Calculated properties

| compound | symmetry | system | functional | result |
|---|---|---|---|---|
| SnGeSi | P3m1 | neutral vacant Si site (next to 3 Si and 1 Sn), 24-atom supercell | r2SCAN meta-GGA | mean density of states in a window of roughly ±0.4 eV centred on EF 0.230 states/eV per atom |
| Li2MgMnPd4 | R-3m | In substituting for Pd (next to 4 Li, 1 Mg, 3 Mn and 6 Pd), 25% In | r2SCAN meta-GGA | mean density of states in a window of roughly ±0.4 eV centred on EF 0.375 states/eV per atom; near-EF spin polarization -13.28 %; total magnetization of the cell 4.276 μ_B; largest local magnetic moment (spin contribution) 3.993 μ_B |
| ordered Sn0.5Ge0.5 | R-3m | neutral vacant Ge site, 28-atom supercell | SCAN | mean density of states in a window of roughly ±0.4 eV centred on EF 0.277 states/eV per atom |
| TaNb2C3 | I4/mmm | - | GGA-PBEsol | mean density of states in a window of roughly ±0.4 eV centred on EF 0.327 states/eV per atom |
| lead silicide (PbSi3) | R3m | As dopant on a Si site (next to 3 Pb and 1 Si), with 16.7% arsenic | GGA-PBEsol | mean density of states in a window of roughly ±0.4 eV centred on EF 0.387 states/eV per atom |
| B20 nickel monosilicide | P213 | - | RPBE | mean density of states in a window of roughly ±0.4 eV centred on EF 0.383 states/eV per atom |
| TiNbW2S4Se4 | P-6m2 | Sb substituting for Se (site 1 of 2), 6.25% Sb | r²SCAN+D3(BJ)-ATM | mean density of states in a window of roughly ±0.4 eV centred on EF 0.448 states/eV per atom |
| yttrium nickel silicide (YNi2Si2) | I4/mmm | Al dopant on a Si site, substituted fraction x = 1/10 | PW91 | mean density of states in a window of roughly ±0.4 eV centred on EF 0.613 states/eV per atom |